Task: estimate the PBEsol result for orthorhombic GaAl₂N₃ (space group Immm, No. 71).
Answer: static dielectric constant 25.3

Task: estimate the PBEsol result for rhombohedral InBPSb (space group R3m, No. 160) (at 3 GPa).
Answer: lattice constant a 3.852 Å, lattice constant c 19.40 Å, density 5.562 g/cm³ and mean distance to the nearest neighbour 2.168 Å